formula	space group	theory	area of the smallest commensurate cell on diamond(001) with at most 2% strain [Å²]	misfit strain for the best simple match to diamond(001) [%]
ZrIrGe	Pnma	DFT-r2SCAN	152	11.9
Th2Tl	I4/mcm, no. 140	DFT-r2SCAN	190	18.5